- ordered Hg$_{0.5}$Zn$_{0.5}$Te (R3m): HSE06 computed bandgap 0.85 eV